| Crystal | Symmetry | System | Theory | Remark | Result |
|---|---|---|---|---|---|
| Mo(110), with half a layer of O in threefold hollows (2×1) | - | one impact of a neutral 50 eV Ar atom, incident at 30° from the normal, on a line that passes 0.18 Å from Mo at the top and 1.82 Å from O 1.1 Å above the top, slab at 0 K, depths below the host's highest atom, negative above it | r2SCAN molecular dynamics | one trajectory, not a mean | projectile KE after 0.8 fs 50.02 eV; projectile KE after 5 fs 49.98 eV; projectile KE after 9.2 fs 49.89 eV; projectile KE after 13.4 fs 49.42 eV; projectile KE after 17.6 fs 46.93 eV; projectile KE after 22.8 fs 21.23 eV |
| F⁻-induced cleavage of the Si-C bond of SiF3-CH2F in water (cluster model of an as-deposited or plasma-treated low-k film) | - | 3 further explicit waters, etchant at 1 mol/L, an alternative to the lowest path found, associative path | ωB97M-V/SMD//B3LYP-D4 | this method missed its lab check; rough, as a constrained structure stands in for a saddle | largest free energy barrier at 25 °C measured from the reactants or any preceding minimum 125.7 kJ/mol |
| In2O3 in the amorphous phase | - | O atom (bonded to 3 In; to 4 In without the defect; 3.06 Å from the defect) at an O vacancy holding one H (charge +1; as H on metal; the missing O was bonded to 4 In; nearest metals In at 2.0 Å, In at 2.3 Å, In at 2.4 Å, In at 2.8 Å and In at 4.0 Å) | r2SCAN | such values missed their lab check; a learned potential made the glass | C_Q (e²qQ/h) of ¹⁷O 5.09 MHz; η (EFG) 0.15 |
| Nb | Im-3m | Ir on Nb's site at the 1/2⟨111⟩ screw dislocation, Burgers vector 1/2⟨111⟩, line along ⟨111⟩, one defect per 8.5 Å of line | PBEsol | - | d_NN(Ir) at the dislocation core 2.73 Å; q_Löwdin(Ir) at the dislocation core 0.27 e; distance from the dislocation core center to the most stable site 8.9 Å; excess Voronoi volume of its most stable site in the clean dislocation core -0.6 % |